Calculated properties

Co<sub>2</sub>BeSi (space group P4/mmm, No. 123) was studied in DFT (r2SCAN), where its density equals 6.81 g/cm^3, its energy above the convex hull of competing phases equals 49 meV per atom, its cohesion energy equals 4.93 eV atom⁻¹ and its D(E<sub>F</sub>) equals 0.21 per eV per atom. Na<sub>3</sub>LiCo<sub>2</sub>O<sub>6</sub> (space group P1, No. 1) was studied in DFT (r2SCAN), where its maximum local magnetic moment equals 2.80 Bohr magnetons, its magnetization equals 0.00 T and its ferromagnetic stabilization energy relative to the lowest competing magnetic order equals -300 meV per magnetic atom.